In2GaN3 (space group P-3m1), at 20 GPa; DFT (PBEsol) (remark: without LO-TO splitting); top optical phonon 636 cm-1
In4Ga2P3As3 (space group P3m1); r2SCAN meta-GGA (remark: without LO-TO splitting); top optical phonon 364 cm-1
MgAg2SiS4 (space group P-42m); r2SCAN meta-GGA (remark: without LO-TO splitting); top optical phonon 498 cm-1
Rb4PI (space group R-3m); PET-OMat-S (machine-learned potential) (remark: without LO-TO splitting); top optical phonon 198 cm-1
Y2NiZn (space group P4/mmm); HSE06 hybrid DFT (remark: without LO-TO splitting); top optical phonon 163 cm-1
Nb3Co2Cu (space group P-3m1), -2% uniaxial strain along [11-20]; MACE-MPA-0 (machine-learned potential) (remark: without LO-TO splitting); top optical phonon 259 cm-1
Cd3Hg2S5 (space group R3m), -3% uniaxial strain along [0001]; HSE06 hybrid DFT (remark: without LO-TO splitting); top optical phonon 299 cm-1
Hf3Mn2In (space group Cmmm), on the lattice of Hf3Ti2In; r2SCAN meta-GGA (remark: without LO-TO splitting); top optical phonon 167 cm-1